First-principles data

Crystal  Symmetry  Functional  Result
BaBi2Ca2  P-3m1, no. 164  r²SCAN+rVV10  mean atomic volume 40.1 A^3/atom
RbIrS2  R-3m  DFT (r2SCAN)  E_f -0.84 eV atom⁻¹